1. hexagonal tantalum mononitride (#187), WC-type structure, under a constant hydrostatic pressure of 8 GPa, in tension along [2-1-10], other stresses relaxed, stress and strain counted from the hydrostatic state: r2SCAN transverse strain (perpendicular to the load and to [0001], at 15% tensile strain) -4.2 %, transverse strain (perpendicular to the load and to [0001], at 17.5% tensile strain) -4.9 %, transverse strain (perpendicular to the load and to [0001], at 20% tensile strain) -5.8 %, transverse strain (perpendicular to the load and to [0001], at 22.5% tensile strain) -6.9 %, transverse strain (perpendicular to the load and to [0001], at 25% tensile strain) -8.2 %, transverse strain (perpendicular to the load and to [0001], at 26.2% tensile strain) -8.8 %
2. Au (Fm-3m), in tension along [110], other stresses relaxed: r2SCAN transverse strain (along [001], at 1% tensile strain) -0.8 %, transverse strain (along [001], at 2.5% tensile strain) -2.1 %, transverse strain (along [001], at 3.1% tensile strain) -2.6 %, transverse strain (along [001], at 3.8% tensile strain) -3.1 %, transverse strain (along [001], at 4.3% tensile strain) -3.5 %, transverse strain (along [001], at 5% tensile strain) -4.1 %
3. BN (F-43m), in tension along [100], other stresses relaxed: r2SCAN (remark: past the first instability in r2SCAN) transverse strain (perpendicular to the load and to [010], at 27.5% tensile strain) -0.7 %, transverse strain (perpendicular to the load and to [010], at 30% tensile strain) -0.5 %, transverse strain (perpendicular to the load and to [010], at 32.5% tensile strain) -0.2 %, transverse strain (perpendicular to the load and to [010], at 35% tensile strain) 0.1 %, transverse strain (perpendicular to the load and to [010], at 37.5% tensile strain) 0.5 %, transverse strain (perpendicular to the load and to [010], at 40% tensile strain) 0.9 %
4. cubic gallium(III) arsenide (#216), under a constant hydrostatic pressure of 8 GPa, in tension along [100], other stresses relaxed, stress and strain counted from the hydrostatic state: r2SCAN (remark: past the first instability in r2SCAN) transverse strain (perpendicular to the load and to [010], at 27.5% tensile strain) -6.9 %, transverse strain (perpendicular to the load and to [010], at 28.7% tensile strain) -7.3 %, transverse strain (perpendicular to the load and to [010], at 30% tensile strain) -7.7 %, transverse strain (perpendicular to the load and to [010], at 32.5% tensile strain) -9.0 %
5. tetragonal tungsten disilicide (#139), C11b structure, in tension along [110], other stresses relaxed: r2SCAN (remark: past the first instability in r2SCAN) transverse strain (perpendicular to the load and to [001], at 12.5% tensile strain) -1.2 %, transverse strain (perpendicular to the load and to [001], at 15% tensile strain) -1.5 %, transverse strain (perpendicular to the load and to [001], at 17.5% tensile strain) -1.6 %, transverse strain (perpendicular to the load and to [001], at 20% tensile strain) -2.0 %, transverse strain (perpendicular to the load and to [001], at 22.5% tensile strain) -2.1 %, transverse strain (perpendicular to the load and to [001], at 25% tensile strain) -2.3 %
6. cubic carbon (#227), in tension along [110], other stresses relaxed: r2SCAN transverse strain (perpendicular to the load and to [001], at 15% tensile strain) -0.3 %, transverse strain (perpendicular to the load and to [001], at 17.5% tensile strain) -0.4 %
7. AlN (P63mc), ordered alloy with As on 1 of 8 N sites, wurtzite structure, neutral Al8N7As cell of symmetry P3m1, in tension along [0001], other stresses relaxed: r2SCAN transverse strain (along [2-1-10], at 1% tensile strain) -0.2 %, transverse strain (along [2-1-10], at 2.5% tensile strain) -0.4 %, transverse strain (along [2-1-10], at 5% tensile strain) -0.8 %, transverse strain (along [2-1-10], at 7.5% tensile strain) -1.1 %, transverse strain (along [2-1-10], at 8.8% tensile strain) -1.3 %, transverse strain (along [2-1-10], at 10% tensile strain) -1.4 %
8. cubic cobalt disilicide (#225), fluorite-type structure, in compression along [110], other stresses relaxed: r2SCAN (remark: past the first instability in r2SCAN) transverse strain (along [001], at 14% compressive strain) 9.1 %, transverse strain (along [001], at 16% compressive strain) 9.8 %, transverse strain (along [001], at 18% compressive strain) 10.4 %, transverse strain (along [001], at 20% compressive strain) 11.1 %, transverse strain (along [001], at 21% compressive strain) 11.4 %, transverse strain (along [001], at 22% compressive strain) 11.6 %
9. trigonal silicon dioxide (#152), α-quartz structure, in tension along [0001], other stresses relaxed: r2SCAN transverse strain (along [2-1-10], at 42.5% tensile strain) -10.6 %, transverse strain (along [2-1-10], at 45% tensile strain) -11.0 %
10. tetragonal zirconium dioxide (#137), tetragonal structure, in tension along [001], other stresses relaxed: r2SCAN (remark: past the first instability in r2SCAN) transverse strain (along [100], at 20% tensile strain) -1.3 %, transverse strain (along [100], at 22.5% tensile strain) -1.4 %
11. cubic copper (#225), under a constant hydrostatic pressure of 4 GPa, in tension along [100], other stresses relaxed, stress and strain counted from the hydrostatic state: r2SCAN (remark: past the first instability in r2SCAN) transverse strain (perpendicular to the load and to [010], at 10% tensile strain) -3.3 %, transverse strain (perpendicular to the load and to [010], at 12.5% tensile strain) -3.9 %, transverse strain (perpendicular to the load and to [010], at 15% tensile strain) -4.3 %, transverse strain (perpendicular to the load and to [010], at 17.5% tensile strain) -4.8 %, transverse strain (perpendicular to the load and to [010], at 20% tensile strain) -5.1 %, transverse strain (perpendicular to the load and to [010], at 22.5% tensile strain) -5.4 %
12. cubic ruthenium aluminide (#221), in tension along [100], other stresses relaxed: r2SCAN transverse strain (perpendicular to the load and to [010], at 1% tensile strain) -0.3 %, transverse strain (perpendicular to the load and to [010], at 2.5% tensile strain) -0.8 %, transverse strain (perpendicular to the load and to [010], at 5% tensile strain) -1.5 %, transverse strain (perpendicular to the load and to [010], at 7.5% tensile strain) -2.1 %, transverse strain (perpendicular to the load and to [010], at 10% tensile strain) -2.8 %, transverse strain (perpendicular to the load and to [010], at 12.5% tensile strain) -3.4 %
13. Ta (Im-3m), under a constant hydrostatic pressure of 4 GPa, in tension along [111], other stresses relaxed, stress and strain counted from the hydrostatic state: r2SCAN (remark: the structure may change to another form before the highest stress; past the first instability in r2SCAN) transverse strain (perpendicular to the load and to [1-10], at 22.5% tensile strain) -6.2 %, transverse strain (perpendicular to the load and to [1-10], at 25% tensile strain) -6.7 %, transverse strain (perpendicular to the load and to [1-10], at 27.5% tensile strain) -7.1 %, transverse strain (perpendicular to the load and to [1-10], at 30% tensile strain) -7.5 %, transverse strain (perpendicular to the load and to [1-10], at 32.5% tensile strain) -8.0 %, transverse strain (perpendicular to the load and to [1-10], at 35% tensile strain) -8.4 %
14. SiC (F-43m), in tension along [100], other stresses relaxed: r2SCAN transverse strain (along [010], at 1% tensile strain) -0.2 %, transverse strain (along [010], at 2.5% tensile strain) -0.6 %, transverse strain (along [010], at 5% tensile strain) -1.0 %, transverse strain (along [010], at 7.5% tensile strain) -1.4 %, transverse strain (along [010], at 10% tensile strain) -1.7 %, transverse strain (along [010], at 12.5% tensile strain) -2.0 %
15. Ge (Fd-3m), under a constant hydrostatic tension of 2 GPa, in tension along [111], other stresses relaxed, stress and strain counted from the hydrostatic state: r2SCAN transverse strain (along [1-10], at 15% tensile strain) -0.8 %, transverse strain (along [1-10], at 16% tensile strain) -0.8 %, transverse strain (along [1-10], at 17.5% tensile strain) -0.8 %, transverse strain (along [1-10], at 20% tensile strain) -0.7 %
16. cubic silicon (#227), in tension along [100], other stresses relaxed: r2SCAN transverse strain (perpendicular to the load and to [010], at 30% tensile strain) -5.5 %, transverse strain (perpendicular to the load and to [010], at 32.5% tensile strain) -7.4 %
17. Al (Fm-3m), under a constant hydrostatic pressure of 8 GPa, in tension along [111], other stresses relaxed, stress and strain counted from the hydrostatic state: r2SCAN (remark: past the first instability in r2SCAN) transverse strain (perpendicular to the load and to [1-10], at 35% tensile strain) -4.0 %
18. cubic STO (#221), cubic perovskite structure, in tension along [110], other stresses relaxed: r2SCAN (remark: in r2SCAN the structure is unstable, or nearly so, even before it's strained; run without spin, though a magnetic state lies lower at the highest stress) transverse strain (along [001], at 30% tensile strain) -4.4 %, transverse strain (along [001], at 32.5% tensile strain) -4.4 %, transverse strain (along [001], at 35% tensile strain) -4.6 %, transverse strain (along [001], at 37.5% tensile strain) -4.5 %, transverse strain (along [001], at 40% tensile strain) -4.6 %, transverse strain (along [001], at 42.5% tensile strain) -4.5 %
19. BaTiO3 (P4mm), tetragonal perovskite structure, in tension along [001], other stresses relaxed: r2SCAN (remark: in r2SCAN the structure is unstable, or nearly so, even before it's strained; the structure may change to another form before the highest stress) transverse strain (along [100], at 55% tensile strain) -7.0 %, transverse strain (along [100], at 57.5% tensile strain) -6.4 %
20. cubic indium(III) phosphide (#216), under a constant hydrostatic pressure of 4 GPa, in tension along [100], other stresses relaxed, stress and strain counted from the hydrostatic state: r2SCAN transverse strain (perpendicular to the load and to [010], at 15% tensile strain) -4.8 %, transverse strain (perpendicular to the load and to [010], at 17.5% tensile strain) -5.4 %, transverse strain (perpendicular to the load and to [010], at 20% tensile strain) -6.0 %, transverse strain (perpendicular to the load and to [010], at 22.5% tensile strain) -6.5 %, transverse strain (perpendicular to the load and to [010], at 25% tensile strain) -6.9 %
21. cubic tantalum monocarbide (#225), in tension along [100], other stresses relaxed: r2SCAN transverse strain (perpendicular to the load and to [010], at 1% tensile strain) -0.1 %, transverse strain (perpendicular to the load and to [010], at 2.5% tensile strain) -0.3 %, transverse strain (perpendicular to the load and to [010], at 5% tensile strain) -0.7 %
22. hexagonal ruthenium metal (#194), in compression along [2-1-10], other stresses relaxed: r2SCAN transverse strain (perpendicular to the load and to [0001], at 0.8% compressive strain) 0.2 %, transverse strain (perpendicular to the load and to [0001], at 2% compressive strain) 0.5 %, transverse strain (perpendicular to the load and to [0001], at 4% compressive strain) 1.1 %, transverse strain (perpendicular to the load and to [0001], at 6% compressive strain) 1.7 %, transverse strain (perpendicular to the load and to [0001], at 8% compressive strain) 2.4 %, transverse strain (perpendicular to the load and to [0001], at 10% compressive strain) 3.1 %
23. orthorhombic nickel monosilicide (#62), MnP-type structure, axes b < a < c, in tension along [011], other stresses relaxed: r2SCAN (remark: the structure may change to another form before the highest stress) transverse strain (along [100], at 8.8% tensile strain) -2.3 %, transverse strain (along [100], at 9.4% tensile strain) -2.5 %, transverse strain (along [100], at 10% tensile strain) -2.7 %, transverse strain (along [100], at 11.2% tensile strain) -3.1 %, transverse strain (along [100], at 11.9% tensile strain) -3.3 %, transverse strain (along [100], at 12.5% tensile strain) -3.5 %
24. PtAl2 (Fm-3m), fluorite-type structure, in tension along [110], other stresses relaxed: r2SCAN (remark: past the first instability in r2SCAN) transverse strain (along [001], at 20% tensile strain) -3.6 %, transverse strain (along [001], at 21.2% tensile strain) -2.2 %, transverse strain (along [001], at 21.9% tensile strain) -1.7 %
25. gallium(III) nitride (#186), ordered alloy formed by replacing 1 out of every 8 Ga atoms with Fe, wurtzite structure, neutral Ga7FeN8 cell of symmetry P3m1, in tension along [0001], other stresses relaxed: r2SCAN transverse strain (along [2-1-10], at 1% tensile strain) -0.2 %, transverse strain (along [2-1-10], at 2.5% tensile strain) -0.5 %, transverse strain (along [2-1-10], at 5% tensile strain) -0.9 %, transverse strain (along [2-1-10], at 7.5% tensile strain) -1.2 %, transverse strain (along [2-1-10], at 10% tensile strain) -1.5 %, transverse strain (along [2-1-10], at 12.5% tensile strain) -1.6 %
26. AlAs (F-43m), in tension along [100], other stresses relaxed: r2SCAN transverse strain (along [010], at 1% tensile strain) -0.3 %, transverse strain (along [010], at 2.5% tensile strain) -0.8 %, transverse strain (along [010], at 5% tensile strain) -1.5 %, transverse strain (along [010], at 7.5% tensile strain) -2.1 %, transverse strain (along [010], at 10% tensile strain) -2.7 %, transverse strain (along [010], at 12.5% tensile strain) -3.2 %
27. NiAl (Pm-3m), under a constant hydrostatic tension of 2 GPa, in tension along [111], other stresses relaxed, stress and strain counted from the hydrostatic state: r2SCAN (remark: past the first instability in r2SCAN) transverse strain (along [1-10], at 27.5% tensile strain) -5.1 %, transverse strain (along [1-10], at 30% tensile strain) -5.6 %
28. CaF2 (Fm-3m), fluorite-type structure, in tension along [110], other stresses relaxed: r2SCAN (remark: past the first instability in r2SCAN) transverse strain (along [001], at 27.5% tensile strain) -0.2 %, transverse strain (along [001], at 30% tensile strain) 0.0 %, transverse strain (along [001], at 32.5% tensile strain) 0.2 %
29. Ru2Al3 (I4/mmm), Os2Al3-type structure, in tension along [100], other stresses relaxed: r2SCAN transverse strain (along [010], at 1% tensile strain) -0.3 %, transverse strain (along [010], at 2.5% tensile strain) -0.7 %, transverse strain (along [010], at 5% tensile strain) -1.3 %, transverse strain (along [010], at 7.5% tensile strain) -1.9 %, transverse strain (along [010], at 10% tensile strain) -2.4 %, transverse strain (along [010], at 12.5% tensile strain) -3.2 %
30. cubic iridium (#225), under a constant hydrostatic pressure of 8 GPa, in tension along [100], other stresses relaxed, stress and strain counted from the hydrostatic state: r2SCAN transverse strain (perpendicular to the load and to [010], at 1% tensile strain) -0.3 %, transverse strain (perpendicular to the load and to [010], at 2.5% tensile strain) -0.7 %, transverse strain (perpendicular to the load and to [010], at 5% tensile strain) -1.3 %, transverse strain (perpendicular to the load and to [010], at 7.5% tensile strain) -1.8 %, transverse strain (perpendicular to the load and to [010], at 10% tensile strain) -2.4 %
31. tetragonal tantalum trialuminide (#139), D022 structure, in tension along [001], other stresses relaxed: r2SCAN transverse strain (perpendicular to the load and to [100], at 15% tensile strain) -1.3 %
32. hexagonal titanium (#194), in tension along [10-10], other stresses relaxed: r2SCAN (remark: in r2SCAN the structure is unstable, or nearly so, even before it's strained; run without spin, though a magnetic state lies lower at the highest stress) transverse strain (perpendicular to the load and to [-12-10], at 15% tensile strain) -7.2 %, transverse strain (perpendicular to the load and to [-12-10], at 17.5% tensile strain) -9.0 %, transverse strain (perpendicular to the load and to [-12-10], at 20% tensile strain) -10.6 %, transverse strain (perpendicular to the load and to [-12-10], at 22.5% tensile strain) -12.4 %, transverse strain (perpendicular to the load and to [-12-10], at 25% tensile strain) -14.3 %